Simulation summary

## Zr3Fe8Ir (R3m, #160)
DFT (r2SCAN) results
density of states at the Fermi level: 0.72 per eV per atom

## Mg2NiRuGe2 (Ibam)
DFT (r2SCAN) results
density of states at the Fermi level: 0.38 per eV per atom

## La6Zn3Al (P21/m)
DFT (r2SCAN) results
density of states at the Fermi level: 0.84 per eV per atom

## Sc5Al2Sn (I4/mcm, #140)
DFT (r2SCAN) results
density of states at the Fermi level: 0.62 per eV per atom